compound & space group & theory & real dielectric function ε$_1$(633 nm) & imaginary part of the relative permittivity at 633 nm \\
\hline
La$_4$PTeS$_2$ & #10 & r²SCAN+rVV10 & 1.3 & 1.9 \\
NiRhCuSb & #216 & r2SCAN meta-GGA & -1.5 & 8.2 \\
Zr$_3$Pd$_4$In$_2$ & #164 & r2SCAN meta-GGA & 0.45 & 16 \\
Ag2Au4In & I4/mmm & r2SCAN meta-GGA & -19 & 8.2 \\
Sr2ZnP & Amm2 & r²SCAN+rVV10 & 12 & 8.5 \\
Zr$_3$CoRu$_2$ & #123 & r2SCAN meta-GGA & 7.0 & 21 \\
GdNiAl2 & Cmcm & r2SCAN meta-GGA & -0.15 & 20 \\
Ta2Nb3W & Cmmm & r2SCAN meta-GGA & -0.28 & 18 \\
Ir$_6$Ga$_5$Al & #71 & r2SCAN meta-GGA & 2.8 & 16 \\
La$_2$C$_2$S & #15 & r2SCAN meta-GGA & -4.0 & 5.8 \\
Mg$_2$Ga & #63 & r2SCAN meta-GGA & -36 & 32 \\
Mg$_6$IrPd$_2$ & #164 & r2SCAN meta-GGA & -9.9 & 16 \\
MgGa$_{12}$Al$_7$ & #148 & r2SCAN meta-GGA & -50 & 27 \\
Sr$_2$PtAs$_3$ & #69 & r²SCAN+rVV10 & 12 & 12 \\
YZrGa$_3$ & #63 & r2SCAN meta-GGA & 2.4 & 16 \\
PtAuZn2 & Pmmm & r2SCAN meta-GGA & -8.5 & 8.6 \\
Ba2RuZnN & P4/mmm & r²SCAN+rVV10 & -6.1 & 12 \\
Ba$_2$AuBi$_2$ & #12 & r²SCAN+rVV10 & 8.3 & 16 \\
LaTaIr & #129 & r2SCAN meta-GGA & 4.7 & 17 \\
YbCuBi & #186 & r2SCAN meta-GGA & 15 & 12 \\
LaPtGa$_2$Al & #44 & r2SCAN meta-GGA & -6.6 & 21 \\
BaPdInGe$_2$ & #107 & r2SCAN meta-GGA & -5.0 & 12 \\
MgGa$_6$Sn & #123 & r2SCAN meta-GGA & -52 & 25 \\
ScPdAuIn & #216 & r2SCAN meta-GGA & -6.5 & 6.8 \\
NiSnP & #14 & r2SCAN meta-GGA & 9.8 & 33 \\
LaZn$_3$Al & #67 & r2SCAN meta-GGA & 0.07 & 21 \\
MnRhAl2 & P4/mmm & r2SCAN meta-GGA & -2.5 & 20 \\
ZrTe & P-6m2 & r2SCAN meta-GGA & 6.8 & 14 \\
Pd$_2$PtTe$_6$ & #12 & r²SCAN+rVV10 & -0.05 & 23 \\
ScHf$_2$Ag & #51 & r2SCAN meta-GGA & 0.93 & 21 \\
YCuPH & #129 & r2SCAN meta-GGA & 9.0 & 17 \\
ScZr$_4$In$_5$ & #123 & r2SCAN meta-GGA & 3.7 & 17 \\